Computed values

At the MACE-MPA-0 (machine-learned potential) level, a neutral C interstitial in Y4PdS2 (Cmcm) (28-atom cell, from the pure elements) shows a formation enthalpy of 0.13 eV.
At the DFT (PBEsol) level, a neutral K-on-La antisite in KLaSiS4 (P21) (28-atom cell) (remark: doubtful: the moment doesn't fit the electron count, so bands are partly filled on this k-mesh) shows a net spin magnetic moment per cell of 1.33 Bohr magnetons and a maximum local spin moment of 0.084 Bohr magnetons.
At the HISS level, the (11-20) facet of trigonal Pb2SrTe3 (No. 164) (film thickness 11.5 Å) shows an EA of 3.37 eV.
According to TM, the (010) facet of monoclinic SnPb4S2Se3 (No. 8) (film thickness 8.5 Å) has an EA of 3.31 eV.
At the r2SCAN meta-GGA level, the (010) facet of orthorhombic TlRbCsSb (No. 44) (film thickness 12.4 Å) shows a calculated lowest direct bandgap of 0.439 eV.
According to MACE-MPA-0 (machine-learned potential), neutral antisite arsenic on the gallium sublattice (As_Ga) in trigonal Al3GaPAs3 (No. 156) (32-atom supercell, elemental reference states) has a formation enthalpy of 1.36 eV.
According to r2SCAN meta-GGA, the (100) surface of FeTi2Si2 (P4/mbm) (9.0 Å film) (remark: doubtful) has a surface energy σ of 2.42 J m-2.
According to DFT (PBEsol), the (110) facet of pyrite-type magnesium ditelluride (No. 205) (film thickness 12.4 Å) has a calculated lowest direct bandgap of 0.911 eV.